Relaxed structures from a DFT study of these cases:
- perovskite BaTiO3 with 6 Sr for Ba and 6 Hf for Ti in 8 formula units; one quasi-random cell, stress-free
- perovskite SrHfO3; stress-free

They can include metastable forms, forms that only their symmetry keeps from distorting, and reference structures, such as a clean host or a free molecule. Many lattices were held, and may come from another functional. Learned potentials proposed many of the starting structures, and made any amorphous part.

A crystal, started in the perovskite structure (2 Ba, 6 Hf, 24 O, 6 Sr and 2 Ti atoms), loosely relaxed in PBEsol with the lattice free:
40
Lattice="8.1133 0.0022 -0.0121 0.0022 8.1123 -0.0009 -0.0121 -0.0009 8.104" pbc="T T T"
Ba 8.034 0.011 0.046
O 6.009 1.871 0.045
Ba 8.086 4.082 0.04
O 6.019 6.191 0.048
Sr 4.139 4.092 0.087
O 2.223 0 1.663
O 6.162 3.981 1.893
O 8.061 1.903 1.995
Hf 2.051 2.032 2.025
Ti 6.08 2.153 2.024
Hf 2.051 6.091 2.028
Ti 6.06 6.212 2.047
O 8.059 6.167 2.009
O 4.132 2.137 2.101
O 4.133 5.907 2.085
O 5.968 8.037 2.188
O 1.932 4.057 2.398
Sr 4.189 4.072 3.941
Sr 4.064 0.036 3.986
Sr 8.083 0.036 3.971
O 1.986 1.62 4.026
O 6.13 2.18 3.97
Sr 8.069 4.085 4.002
O 6.117 5.862 3.968
O 1.996 6.517 4.023
O 2.364 4.07 5.669
O 6.425 8.111 5.864
O 4.073 1.646 5.98
Hf 2.052 2.049 6.042
Hf 6.075 2.031 6.049
O 0.003 2.358 6.049
O 0.005 5.768 6.04
Hf 2.054 6.099 6.039
Hf 6.075 6.089 6.043
O 4.076 6.485 5.992
O 5.709 4.055 6.194
O 1.778 0.014 6.4
Sr 4.059 0.032 8.057
O 2.158 2.382 8.092
O 2.141 5.75 8.091

A crystal, started in the perovskite structure (BaHf3Sr3TiO12), relaxed in PBEsol with the lattice free:
{"group": "Cc", "cell": {"a": 11.446, "b": 11.455, "c": 8.131, "beta": 90.1}, "sites": [["Ba", "4a", 0.0082, 0.0003, 0.9969], ["Hf", "4a", 0.0045, 0.2517, 0.7513], ["Hf", "4a", 0.0047, 0.2517, 0.2509], ["Hf", "4a", 0.2515, 0.4996, 0.2523], ["O", "4a", 0.026, 0.2741, 0.4999], ["O", "4a", 0.1106, 0.3922, 0.7921], ["O", "4a", 0.1252, 0.1147, 0.2477], ["O", "4a", 0.1361, 0.3664, 0.1976], ["O", "4a", 0.144, 0.1335, 0.7493], ["O", "4a", 0.251, 0.4575, 0.501], ["O", "4a", 0.2572, 0.0007, 0.4914], ["O", "4a", 0.363, 0.1316, 0.242], ["O", "4a", 0.3659, 0.3616, 0.7909], ["O", "4a", 0.3857, 0.1092, 0.7458], ["O", "4a", 0.3857, 0.3814, 0.2127], ["O", "4a", 0.4795, 0.266, 0.4998], ["Sr", "4a", 0.0017, 0.499, 0.5153], ["Sr", "4a", 0.2546, 0.2406, 0.0059], ["Sr", "4a", 0.2562, 0.2379, 0.5057], ["Ti", "4a", 0.2579, 0.0007, 0.2657]]}

A crystal, started in the perovskite structure (BaHf3Sr3TiO12), relaxed in r2SCAN+rVV10 with the lattice free:
{"group": "Cc", "cell": {"a": 11.468, "b": 11.478, "c": 8.131, "beta": 90.13}, "sites": [["Ba", "4a", 0.008, 0.0003, 0.9985], ["Hf", "4a", 0.0042, 0.2519, 0.7509], ["Hf", "4a", 0.0045, 0.252, 0.2509], ["Hf", "4a", 0.2513, 0.4997, 0.252], ["O", "4a", 0.0249, 0.2743, 0.5], ["O", "4a", 0.115, 0.3878, 0.7939], ["O", "4a", 0.1282, 0.1177, 0.2488], ["O", "4a", 0.1336, 0.3692, 0.2001], ["O", "4a", 0.1417, 0.1311, 0.748], ["O", "4a", 0.2509, 0.4585, 0.5011], ["O", "4a", 0.2574, 0.0004, 0.9914], ["O", "4a", 0.3664, 0.1284, 0.244], ["O", "4a", 0.3686, 0.3641, 0.7895], ["O", "4a", 0.383, 0.3786, 0.2137], ["O", "4a", 0.3833, 0.1117, 0.7455], ["O", "4a", 0.4808, 0.2654, 0.4999], ["Sr", "4a", 0.0002, 0.5, 0.5115], ["Sr", "4a", 0.2538, 0.2417, 0.0051], ["Sr", "4a", 0.2557, 0.2384, 0.5043], ["Ti", "4a", 0.2576, 0.0004, 0.2651]]}

A crystal, started in the perovskite structure (BaHf3Sr3TiO12), relaxed in LDA with the lattice free:
{"group": "Cc", "cell": {"a": 11.348, "b": 11.362, "c": 8.051, "beta": 90.16}, "sites": [["Ba", "4a", 0.0082, 0.0004, 0.9964], ["Hf", "4a", 0.0046, 0.2519, 0.7514], ["Hf", "4a", 0.0048, 0.2519, 0.251], ["Hf", "4a", 0.2513, 0.4995, 0.2521], ["O", "4a", 0.0279, 0.2752, 0.5001], ["O", "4a", 0.1098, 0.3932, 0.7942], ["O", "4a", 0.1254, 0.1145, 0.2478], ["O", "4a", 0.1362, 0.3664, 0.1943], ["O", "4a", 0.1446, 0.1336, 0.7498], ["O", "4a", 0.2512, 0.4555, 0.5009], ["O", "4a", 0.2573, 0.0009, 0.4931], ["O", "4a", 0.3627, 0.1319, 0.2418], ["O", "4a", 0.3656, 0.3613, 0.7928], ["O", "4a", 0.3857, 0.3812, 0.2105], ["O", "4a", 0.3862, 0.1087, 0.7467], ["O", "4a", 0.4782, 0.267, 0.4999], ["Sr", "4a", 0.001, 0.4986, 0.5158], ["Sr", "4a", 0.2547, 0.2401, 0.0057], ["Sr", "4a", 0.2562, 0.2369, 0.5053], ["Ti", "4a", 0.2578, 0.0007, 0.2646]]}
